Computed values

When the gas-phase ion-pair formation e⁻ + MoCp2(OMe) → MoCp2⁺ + OCH3⁻ + e⁻ is calculated with ωB97M-V//ωB97X-D3(BJ) (remark: not checked against measurements), the thermodynamic threshold energy at 0 K is 7.04 eV.
When the gas-phase dissociative electron attachment e⁻ + BMe(PH3) → B(PH3)⁻ + CH3 is calculated with r²SCAN-D4//ωB97X-D3(BJ) (remark: not checked against measurements; a ground state's spin is unsure), the thermodynamic threshold energy at 0 K is 2.84 eV.
We ran B2GP-PLYP-D3(BJ)//ωB97X-D3(BJ) on GeI⁺ formation from gas-phase GeHI (e⁻ + GeHI → GeI⁺ + H + 2e⁻) (remark: not checked against measurements) and found that its thermodynamic threshold energy at 0 K is 9.80 eV.
We ran B2GP-PLYP-D3(BJ)//ωB97X-D3(BJ) on the gas-phase dissociative electron attachment e⁻ + RhCp(NH3) → Rh(NH3)⁻ + Cp (remark: not checked against measurements; spin-contaminated) and found that its thermodynamic threshold energy at 0 K is 3.40 eV.
We ran ωB97M-V//ωB97X-D3(BJ) on the gas-phase ion-pair formation e⁻ + MoO2MeCl → MoO2Me⁺ + Cl⁻ + e⁻ (remark: not checked against measurements) and found that its thermodynamic threshold energy at 0 K is 9.51 eV.
We ran CCSD(T)//ωB97X-D3(BJ) on the gas-phase dissociative electron attachment e⁻ + SnCl(NMe2) → Sn(NMe2)⁻ + Cl (remark: not checked against measurements) and found that its thermodynamic threshold energy at 0 K is 3.44 eV.
We ran PBE0-D3(BJ)//ωB97X-D3(BJ) on the gas-phase dissociative electron attachment e⁻ + InH(OtBu) → InH + OtBu⁻ (remark: not checked against measurements) and found that its thermodynamic threshold energy at 0 K is 0.21 eV.
We ran CCSD(T)//ωB97X-D3(BJ) on the gas-phase reaction e + CoClBr → CoBr + Cl⁺ + 2e (remark: not checked against measurements) and found that its thermodynamic threshold energy at 0 K is 17.18 eV.
When the gas-phase ion-pair formation e⁻ + SbH2Me → SbHMe⁺ + H⁻ + e⁻ is calculated with B2GP-PLYP-D3(BJ)//ωB97X-D3(BJ) (remark: not checked against measurements), the thermodynamic threshold energy at 0 K is 10.19 eV.
When the gas-phase ion-pair formation e⁻ + Ni(CO)3(NMe3) → Ni(CO)3⁻ + NMe3⁺ + e⁻ is calculated with B2GP-PLYP-D3(BJ)//ωB97X-D3(BJ) (remark: not checked against measurements; spin-contaminated), the thermodynamic threshold energy at 0 K is 8.08 eV.
We ran CCSD(T)//ωB97X-D3(BJ) on the gas-phase electron-impact dissociative ionization e + Lu(OH)3 → Lu(OH)2⁺ + OH + 2e (remark: not checked against measurements) and found that its thermodynamic threshold energy at 0 K is 11.24 eV.
When the gas-phase dissociative ionization e⁻ + RuEt(CO) → RuEt⁺ (rearranged) + CO + 2 e⁻ is calculated with CCSD(T)//ωB97X-D3(BJ) (remark: not checked against measurements), the thermodynamic threshold energy at 0 K is 9.08 eV.
When the gas-phase dissociative electron attachment e⁻ + IrCp2 → IrCp + Cp⁻ is calculated with ωB97M-V//ωB97X-D3(BJ) (remark: not checked against measurements), the thermodynamic threshold energy at 0 K is 2.79 eV.
When the gas-phase electron-impact dissociative ionization e + CH2SH → CH2⁺ + SH + 2e (parent molecule: sulfanylmethyl radical) is calculated with PBE0-D3(BJ)//ωB97X-D3(BJ) (remark: not checked against measurements), the thermodynamic threshold energy at 0 K is 14.35 eV.
When the gas-phase electron-impact dissociative ionization GaBr + e⁻ → Br⁺ + Ga + 2e⁻ is calculated with PBE0-D3(BJ)//ωB97X-D3(BJ) (remark: not checked against measurements), the thermodynamic threshold energy at 0 K is 15.92 eV.
When the gas-phase dissociative ionization e⁻ + SeH(OtBu) → SeH⁺ + OtBu + 2 e⁻ is calculated with PBE0-D3(BJ)//ωB97X-D3(BJ) (remark: not checked against measurements), the thermodynamic threshold energy at 0 K is 11.89 eV.
We ran CCSD(T)//ωB97X-D3(BJ) on the electron-attachment-induced fragmentation of vapor-phase CoH2F into CoH2⁻ and neutral F (remark: not checked against measurements; some of this molecule's thresholds have a large triples correction; a ground state's spin is unsure; a species has a lower, rearranged form) and found that its thermodynamic threshold energy at 0 K is 2.22 eV.
When the gas-phase dissociative electron attachment e⁻ + tBuCOOH → (CH3)2CC(O)OH + CH3⁻ (parent molecule: pivalic acid) is calculated with r²SCAN-D4//ωB97X-D3(BJ) (remark: not checked against measurements), the thermodynamic threshold energy at 0 K is 2.99 eV.
We ran CCSD(T)//ωB97X-D3(BJ) on the CS + S⁻ channel of DEA to gaseous CS2 (remark: not checked against measurements) and found that its thermodynamic threshold energy at 0 K is 2.42 eV.
We ran PBE0-D3(BJ)//ωB97X-D3(BJ) on the gas-phase dissociative ionization e⁻ + Hdmap → dmap⁺ (rearranged) + H + 2 e⁻ (parent molecule: 1-dimethylamino-2-propanol, dmap: 1-dimethylamino-2-propoxyl radical) and found that its thermodynamic threshold energy at 0 K is 9.18 eV.
We ran B2GP-PLYP-D3(BJ)//ωB97X-D3(BJ) on the EI fragmentation Zr(OH)3 + e⁻ → [OH]⁺ + Zr(OH)2 + 2e⁻ (gas phase) (remark: not checked against measurements; a ground state's spin is unsure) and found that its thermodynamic threshold energy at 0 K is 18.68 eV.
We ran ωB97M-V//ωB97X-D3(BJ) on the gas-phase reaction e + SiBr3I → SiBr2I + Br⁺ + 2e (remark: not checked against measurements) and found that its thermodynamic threshold energy at 0 K is 15.40 eV.
When the gas-phase dissociative ionization e⁻ + MoO2Cl(NMe2) → MoO2(NMe2)⁺ + Cl + 2 e⁻ is calculated with r²SCAN-D4//ωB97X-D3(BJ) (remark: not checked against measurements), the thermodynamic threshold energy at 0 K is 12.33 eV.
We ran r²SCAN-D4//ωB97X-D3(BJ) on the gas-phase dissociative ionization e⁻ + ReOF4 → ReOF3⁺ + F + 2 e⁻ (remark: not checked against measurements) and found that its thermodynamic threshold energy at 0 K is 14.41 eV.